O-site vacancy in 1:5 In:Ga amorphous oxide (cation atomic ratio), 180-atom sample no. 8, Fermi level at the conduction band minimum, against ½O2 by HISS (remark: a learned potential made the glass; not checked against measurements) → lowest formation energy plus long-range migration barrier (charge +2) 5.13 eV
Ir(111)-(2×2) with 0.25 ML of O in fcc sites, F atom (in C4F5; bonded to C; F-C 1.37 Å; one of 4 alike) of reacted hexafluorobutadiene (split into F (on Ir) and C4F5 (on Ir and O)), coverage 0.98 per nm² by RPBE ΔSCF on r2SCAN+rVV10 geometries (remark: not checked against measurements; other products may be lower) → core-level F 1s binding-energy shift (relative to F bonded to C in gaseous C4F6, 1.35 Å from its heavy neighbour, after adding the adsorbate-free surface's work function) -2.87 eV
amorphous mixed oxide of indium, gallium and zinc in the atomic proportions 5:1:3, O atom (bonded to 3 In and 1 Zn; 2.70 Å from the defect) at an O vacancy holding one H (charge +1; as H on metal; the missing O was bonded to 2 In and 2 Zn; nearest metals Zn at 1.7 Å, In at 2.5 Å, In at 2.7 Å, Zn at 2.8 Å and Ga at 3.1 Å) by DFT (r2SCAN) (remark: such values missed their lab check; a learned potential made the glass; includes a lasting rearrangement of the glass) → quadrupole coupling C_Q of ¹⁷O 1.78 MHz, field-gradient asymmetry η 0.71
gas-phase dissociation Zr(OiPr)4 → Zr(OiPr)3 + OiPr by B2GP-PLYP-D3(BJ)//ωB97X-D3(BJ) (remark: not checked against measurements) → bond dissociation energy at 0 K 5.05 eV
amorphous SiO2 with 4.1 OH per 100 Å² of surface, triethylaluminium adsorbed on a full inhibitor layer of (dimethylamino)trimethylsilane (bound by SiMe3(NMe2) + H* → SiC3H9* + C2H7N; 2.8 per nm²), less one molecule per cell,, 1.45 nm² cell by r2SCAN+rVV10 (remark: not checked against measurements; one patch of a glass that a learned potential made; the slab has a lower form) → molecular adsorption energy (negative if bound) -1.08 eV
a regular Zn-O bond near the interface of amorphous HfO2 on amorphous In3GaZn2O8, 0.9 Å into the amorphous HfO2 from interface 1, total charge 0, reaction: among the atoms of Zn-O + HF, a step that breaks O-H and Hf-O and forms Zn-O, O-Hf and O-H by RPBE (remark: one path at one site in one model; not checked against measurements) → reaction energy (final less initial state) -0.52 eV
two-atom system of uncharged He and Ne in free space, lowest electronic state found, head-on collision, by centre-of-mass energy by scalar-relativistic ωB97M-V (remark: the same calculation in r2SCAN missed its lab check on noble gases' repulsion below 80 eV) → distance of closest approach (at 1000 eV) 0.139 Å, distance of closest approach (at 3000 eV) 0.0653 Å
polar o-Hf0.5Zr0.5O2 with 3.12% of the cations replaced by Ca and 1.56% of the O sites left vacant as compensation, (111) film at +1% biaxial strain, one quasi-random Zr16Hf15CaO63 cell, uniform polarization reversal through the tetragonal structure by DFT (PBEsol) (remark: not checked against measurements) → switching barrier 38.1 meV per formula unit, energy of the reversed state relative to the start, with the dopants left in place 12.1 meV per formula unit, spontaneous polarization (half the charge switched along c) 47.4 μC/cm²